First-principles data

NH$_{2}$/NH-terminated β-Si$_{3}$N$_{4}$(0001) (6.0 NH$_{2}$/nm², 6.0 NH/nm²), etch step (*N)2SiF2 + H2S(g) → (*N)SiF2(SH) + *NH (H2S breaking the Si-N back bond; once the site has reacted with 1 HF; the site also has a dative bond to *NH2), 1.50 nm² cell | r²SCAN+rVV10 | Si-S distance at the transition state (a bond that the reaction forms): 2.34 Å | N-H distance at the transition state (a bond that the reaction forms): 1.55 Å | scissile S–H bond length in the transition structure: 1.60 Å | scissile Si–N bond length in the transition structure: 2.41 Å | TS imaginary frequency (lower bound): 1122 cm⁻¹
OH-terminated amorphous SiO$_{2}$ (4.1 OH nm⁻²), etch step (*O)2SiF2 + H2S(g) → (*O)SiF2(SH) + *OH (H2S breaking the Si-O back bond; once the site has reacted with 1 HF), at the Si that starts bonded to F at 1.57, F at 1.58, O at 1.60 and O at 1.61 Å, whose 1.61 Å bond breaks, 1.45 nm² cell | r²SCAN+rVV10 (remark: one patch of a glass that a learned potential made; one site of one small amorphous model; the surface is metastable, as it has a lower form) | Si-S distance at the transition state (a bond that the reaction forms): 2.36 Å | O-H distance at the transition state (a bond that the reaction forms): 1.14 Å | scissile S–H bond length in the transition structure: 1.73 Å | scissile Si–O bond length in the transition structure: 1.79 Å | TS imaginary frequency (lower bound): 601 cm⁻¹